Simulation summary

r2SCAN meta-GGA gives bismuth selenide bromide (space group Pnma) (on the lattice of BiSeI) a conduction-band effective mass of 0.33 m_e.
DFT (PBEsol) predicts that Ba2SrHf3O9 (space group Cmmm) has a conduction-band effective mass of 0.46 m_e.
DFT (PBE) gives SnSiO4 (space group Cmmm) (at 3 GPa) a conduction-band effective mass of 0.29 m_e.
DFT (PBEsol) predicts that ordered Sn<sub>0.5</sub>Si<sub>0.5</sub>C (space group P3m1) (+1.2% biaxial strain in the (0001) plane) has a conduction-band effective mass of 0.37 m_e.
WC gives ordered Sn<sub>0.25</sub>Ge<sub>0.25</sub>Si<sub>0.5</sub>O<sub>2</sub> (space group P2/m) a conduction-band effective mass of 0.29 m_e.
DFT (PBEsol) gives LaScTa2O8 (space group Cm) (+2% uniaxial strain along [100]) a conduction-band effective mass of 1.52 m_e.
mBJ predicts that ordered ZnSn<sub>0.5</sub>Si<sub>0.5</sub>O<sub>3</sub> (space group R3) has a conduction-band effective mass of 0.36 m_e.
r2SCAN+D3(BJ) predicts that H12CuSnN2O6 (space group P-1) (remark: doubtful) has a conduction-band effective mass of 3.58 m_e.
r2SCAN meta-GGA gives CrGaO<sub>3</sub> (space group R3c) a conduction-band effective mass of 1.70 m_e.
DFT-LDA predicts that AlSrGeH (space group P3m1) has a conduction-band effective mass of 0.22 m_e.
DFT (PBEsol) gives Cu<sub>2</sub>CsI<sub>3</sub> (space group Cmcm) a conduction-band effective mass of 0.25 m_e.
DFT (PBEsol) predicts that Al<sub>2</sub>GaB<sub>2</sub>N<sub>5</sub> (space group R3m) has a conduction-band effective mass of 0.40 m_e.
SCAN predicts that ordered MgS<sub>0.75</sub>Te<sub>0.25</sub> (space group Pm) (+1.5% uniaxial strain along [010]) has a conduction-band effective mass of 0.26 m_e.
optB86b-vdW predicts that Ba<sub>2</sub>CsPI<sub>2</sub> (space group P-6m2) (+3.38% shear strain between [0001] and [11-20]) has a conduction-band effective mass of 0.40 m_e.
r2SCAN meta-GGA gives ordered WS<sub>0.5</sub>Se<sub>1.5</sub> (space group Pmn2<sub>1</sub>) (-0.75% biaxial strain in the (001) plane) (remark: doubtful) a conduction-band effective mass of 0.44 m_e.
r2SCAN meta-GGA predicts that ordered CdS<sub>0.5</sub>Se<sub>0.5</sub> (space group R3m) has a conduction-band effective mass of 0.12 m_e.